First-principles data

r²SCAN+D3(BJ) predicts that a neutral Ta vacancy defect in TiHfTaSe₆ (No. 1) (36-atom supercell, referenced to the pure elements) has a formation energy E_f of 3.53 eV. HSE06+D3(BJ) gives a neutral Mo vacancy (site 3 of 3) in ZrMo3S7Te (P3m1) (36-atom cell, from the pure elements) (remark: doubtful: it includes the strain energy of another functional's geometry) a formation energy E_f of 6.84 eV. GGA-PBEsol predicts that La₂Ni₂In (No. 127) has a volume per atom of 21.5 Å³/atom. GGA-PBEsol gives the (010) surface of TiRh6Al5 (Cmmm) (6.3 Å film) (remark: doubtful) a mean density of states in a window of roughly ±0.2 eV centred on EF of 0.686 states/eV per atom. HSE predicts that H₂FePO₅ (No. 15) (remark: not the ground state) has a theoretical widest DOS gap near the Fermi level EF of 3.136 eV, a theoretical E_LUMO − E_HOMO of 3.136 eV and a maximum site-projected spin moment of 4.175 μB. r²SCAN predicts that the (101̄0) surface of Ti₂InN MAX phase (10.6 Å slab) has a mean density of states in a window of roughly ±0.2 eV centred on EF of 0.833 states/eV per atom. PET-MAD-S 1.6 (machine-learned potential) predicts that a neutral Sc vacancy defect in Mg₄ScZn₅ (No. 123) (40-atom supercell, referenced to the pure elements) has a formation energy E_f of 2.00 eV. vdW-DF2 predicts that K4InCl5 (I4/m) has a directional harmonic mean hole mass ⟨1/mh*⟩⁻¹ of 0.946 m_e.